Calculated properties

| compound | symmetry | theory | result |
|---|---|---|---|
| Mg$_{4}$In$_{4}$Ga | #139 | DFT (r2SCAN) | volume 22.4 Å³/atom |
| C$_{8}$H$_{6}$BrCl$_{3}$O | #2 | r2SCAN+rVV10 | hole mass (at 5° from [111]) 2.8 m_e; hole mass (at 8° from a) 6.8 m_e; hole mass (at 25° from b) 44 m_e |